* WS2, doped with 10^20 cm⁻³ Nb, grown at 900 °C with anion share 0.8: VASP (PBEsol with hybrid band edges) log10 of the free hole concentration p in cm⁻³ 18.94, acceptor depth 0.186 eV, supersaturation (μ − μ_sat) -0.348 eV